First-principles data

According to a collision-limit estimate on ωB97M-V//PBE0-D3(BJ), the gas-phase reaction BiH2(NCO) → BiH2 + NCO (remark: not checked against measurements) has a maximum possible log10 k∞ at 200 °C, k∞ in s⁻¹ of -12.9, a maximum possible log10 k∞ at 300 °C, k∞ in s⁻¹ of -7.6 and a maximum possible log10 k∞ at 400 °C, k∞ in s⁻¹ of -3.8.
At the a collision-limit estimate on CCSD(T)//PBE0-D3(BJ) level, the gas-phase reaction BH2(OSiMe3) → BH2 + OSiMe3 (remark: not checked against measurements) shows a maximum possible log10 k∞ at 200 °C, k∞ in s⁻¹ of -51.8, a maximum possible log10 k∞ at 300 °C, k∞ in s⁻¹ of -39.5 and a maximum possible log10 k∞ at 400 °C, k∞ in s⁻¹ of -30.8.
According to a collision-limit estimate on r²SCAN-D4//PBE0-D3(BJ), the gas-phase reaction TaF4(OEt) → TaF3(OEt) + F (remark: not checked against measurements) has a maximum possible log10 k∞ at 200 °C, k∞ in s⁻¹ of -47.8, a maximum possible log10 k∞ at 300 °C, k∞ in s⁻¹ of -36.5 and a maximum possible log10 k∞ at 400 °C, k∞ in s⁻¹ of -28.5.
At the a collision-limit estimate on ωB97M-V//PBE0-D3(BJ) level, the gas-phase reaction NbCl5(PH3) → NbCl5 + PH3 (remark: not checked against measurements; at the collision or kT/h limit) shows a maximum possible log10 k∞ at 400 °C, k∞ in s⁻¹ of 13.1.
At the a collision-limit estimate on CCSD(T)//PBE0-D3(BJ) level, the gas-phase reaction AlMe2(nPr) → AlMe2 + nPr (remark: not checked against measurements) shows a maximum possible log10 k∞ at 200 °C, k∞ in s⁻¹ of -16.9, a maximum possible log10 k∞ at 300 °C, k∞ in s⁻¹ of -10.6 and a maximum possible log10 k∞ at 400 °C, k∞ in s⁻¹ of -6.1.
At the a collision-limit estimate on r²SCAN-D4//PBE0-D3(BJ) level, the gas-phase reaction [Cu(NEtMe)]2 → 2 Cu(NEtMe) (remark: not checked against measurements) shows a maximum possible log10 k∞ at 200 °C, k∞ in s⁻¹ of -7.2, a maximum possible log10 k∞ at 300 °C, k∞ in s⁻¹ of -2.4 and a maximum possible log10 k∞ at 400 °C, k∞ in s⁻¹ of 1.0.
According to a collision-limit estimate on ωB97M(2)//PBE0-D3(BJ), the gas-phase reaction GaCpMe2 → GaMe2 + Cp (remark: not checked against measurements) has a maximum possible log10 k∞ at 200 °C, k∞ in s⁻¹ of -13.1, a maximum possible log10 k∞ at 300 °C, k∞ in s⁻¹ of -7.4 and a maximum possible log10 k∞ at 400 °C, k∞ in s⁻¹ of -3.4.
At the a collision-limit estimate on PBE0-D3(BJ) level, the gas-phase reaction SiF3(OiPr) → SiF3 + OiPr (remark: not checked against measurements) shows a maximum possible log10 k∞ at 200 °C, k∞ in s⁻¹ of -36.4, a maximum possible log10 k∞ at 300 °C, k∞ in s⁻¹ of -26.7 and a maximum possible log10 k∞ at 400 °C, k∞ in s⁻¹ of -19.9.
At the a collision-limit estimate on ωB97M-V//PBE0-D3(BJ) level, the gas-phase reaction YCp2Cl → YCp2 + Cl (remark: not checked against measurements) shows a maximum possible log10 k∞ at 200 °C, k∞ in s⁻¹ of -43.6, a maximum possible log10 k∞ at 300 °C, k∞ in s⁻¹ of -33.1 and a maximum possible log10 k∞ at 400 °C, k∞ in s⁻¹ of -25.7.
According to a collision-limit estimate on PBE0-D3(BJ), the gas-phase reaction [ZnH(NEtMe)]2 → 2 ZnH(NEtMe) (remark: not checked against measurements) has a maximum possible log10 k∞ at 200 °C, k∞ in s⁻¹ of 4.8, a maximum possible log10 k∞ at 300 °C, k∞ in s⁻¹ of 7.4 and a maximum possible log10 k∞ at 400 °C, k∞ in s⁻¹ of 9.2.
According to a collision-limit estimate on ωB97M(2)//PBE0-D3(BJ), the gas-phase reaction [ScPh3]2 → 2 ScPh3 (remark: not checked against measurements) has a maximum possible log10 k∞ at 200 °C, k∞ in s⁻¹ of -12.6, a maximum possible log10 k∞ at 300 °C, k∞ in s⁻¹ of -6.8 and a maximum possible log10 k∞ at 400 °C, k∞ in s⁻¹ of -2.7.
At the a collision-limit estimate on CCSD(T)//PBE0-D3(BJ) level, the gas-phase reaction [WCl5]2 → 2 WCl5 (remark: not checked against measurements; a ground state's spin is unsure; spin-orbit coupling is treated only roughly) shows a maximum possible log10 k∞ at 200 °C, k∞ in s⁻¹ of 11.1 and a maximum possible log10 k∞ at 300 °C, k∞ in s⁻¹ of 12.5.
According to a collision-limit estimate on CCSD(T)//PBE0-D3(BJ), the gas-phase reaction [AlH2(NH2)]2 → 2 AlH2(NH2) (remark: not checked against measurements) has a maximum possible log10 k∞ at 200 °C, k∞ in s⁻¹ of -6.7, a maximum possible log10 k∞ at 300 °C, k∞ in s⁻¹ of -2.2 and a maximum possible log10 k∞ at 400 °C, k∞ in s⁻¹ of 1.0.
At the a collision-limit estimate on PBE0-D3(BJ) level, the gas-phase reaction InCl3(NH2Me) → InCl3 + MeNH2 (remark: not checked against measurements) shows a maximum possible log10 k∞ at 200 °C, k∞ in s⁻¹ of 3.1, a maximum possible log10 k∞ at 300 °C, k∞ in s⁻¹ of 5.7 and a maximum possible log10 k∞ at 400 °C, k∞ in s⁻¹ of 7.5.
At the a collision-limit estimate on ωB97M-V//PBE0-D3(BJ) level, the gas-phase reaction P(OiPr)3 → P(OiPr)2 + OiPr (remark: not checked against measurements) shows a maximum possible log10 k∞ at 200 °C, k∞ in s⁻¹ of -22.9, a maximum possible log10 k∞ at 300 °C, k∞ in s⁻¹ of -15.3 and a maximum possible log10 k∞ at 400 °C, k∞ in s⁻¹ of -9.9.
At the a collision-limit estimate on PBE0-D3(BJ) level, the gas-phase reaction HfCp2Cl2 → HfCp2Cl + Cl (remark: not checked against measurements) shows a maximum possible log10 k∞ at 200 °C, k∞ in s⁻¹ of -32.0, a maximum possible log10 k∞ at 300 °C, k∞ in s⁻¹ of -23.5 and a maximum possible log10 k∞ at 400 °C, k∞ in s⁻¹ of -17.5.